At the transition-state theory on HSE06-D3(BJ)//r2SCAN+rVV10 level, the reaction Ga(CH3)2* + H* → GaCH3* + CH4(g) (elimination from an adsorbed fragment; the group's CH3 leaves with the other site's H, and its Ga atom bonds to that site) at two bonded surface atoms (Si-Ga(CH3)2 and Si-H) on otherwise H-passivated Si(110) surface (1.25 nm² supercell) (remark: not checked against measurements) shows a log₁₀(k/s⁻¹) for barrier crossing at 400 °C of -2.5, a log₁₀(k/s⁻¹) for barrier crossing at 600 °C of 1.1, a log₁₀(k/s⁻¹) for barrier crossing at 800 °C of 3.3 and a log₁₀(k/s⁻¹) for barrier crossing at 1000 °C of 4.8.